Compound & System & Theory & Remark & Energy of the segregated solute minus that of the solute on a substitutional site in bulk Cu [eV] \\
\hline
Re at the Σ3 symmetric tilt boundary with (112) boundary plane and [1-10] tilt axis in fcc Cu & substituting for Cu 2.0 Å from the boundary plane, one solute atom per 0.63 nm² & r²SCAN & this method missed its lab check & 0.03 \\